First-principles data

monoclinic hafnium dioxide (P2₁/c), Ru_Hf defect, spin-polarized, total moment 3 μB at charge state +1 and 2 μB at charge state 0 / HSE06 (remark: the host also self-traps holes; such values missed their lab check) / PL FWHM (0 K, hole capture, initial charge 0): 0.48 eV
low quartz (silicon dioxide), Y_Si defect, charge +1, spin 1, about C1 symmetry, nucleus: Y with 7 O at 1.99 to 2.74 Å, part of the defect, 3.24 Å from the atom with the most spin / r²SCAN on HSE06 geometries (remark: a lower, rearranged state exists) / spin density integrated over the atom's Voronoi cell: -0.010 electrons
gas-phase reaction [VMe4]2 → 2 VMe4 / PBE0-D3(BJ) (remark: not checked against measurements; a ground state's spin is unsure; the dimer is a loose pair) / Δ_dissH(298 K): 10.1 kJ mol⁻¹ / entropy of reaction at 298 K and 1 bar: 157 J/(mol K)
amorphous InGaZnO_x (In/Ga/Zn molar ratio 1/1/2), Ga atom (bonded to 4 O; 3.86 Å from the defect) at interstitial H (charge -1; as H on metal; nearest metals In at 1.8 Å, In at 1.9 Å, Zn at 2.2 Å, Zn at 2.9 Å and Zn at 3.2 Å) / HSE06 on r²SCAN geometries (remark: such values missed their lab check; a learned potential made the glass; usually not the lowest form at this charge; includes a lasting rearrangement of the glass) / ⁷¹Ga C_Q: -15.3 MHz